Ca5MgTe4S2 [C2/m] / SevenNet-l3i5 (machine-learned potential) (remark: doubtful: the cell and its end members may not have kept one structure) / energy of mixing from Ca5MgS6 and Ca5MgTe6 in the C2/m structure: 42.23 meV/atom